Computed values

- dried a-SiO2 with strained, exposed Si sites and 1.4 free OH/nm², Ge2H6 adsorbed, 1.45 nm² cell, gas at 10 Pa: transition-state theory on r2SCAN+rVV10 (remark: not checked against measurements; one patch of a glass that a learned potential made; the slab has a lower form) log10 of the equilibrium fractional coverage by the intact molecule, ignoring reactions (250 °C) -7.8